Computed values

| formula | system | theory | remark | NQCC C_Q for ¹⁷O [MHz] |
|---|---|---|---|---|
| a-InGaZnO4 cooled at a rate of 3 × 10¹² K/s | O atom (bonded to 1 In, 1 Ga and 1 Zn; to 1 In, 1 Ga and 2 Zn without the defect; 2.45 Å from the defect) at an O vacancy holding two H (charge +2; as one H on metal and a hydroxyl; the missing O was bonded to 1 In, 1 Ga and 1 Zn; nearest metals In at 2.0 Å, Ga at 2.0 Å, Zn at 2.5 Å, Zn at 2.9 Å and Ga at 2.9 Å) | HSE06 on r2SCAN geometries | such values missed their lab check; a learned potential made the glass | -4.68 |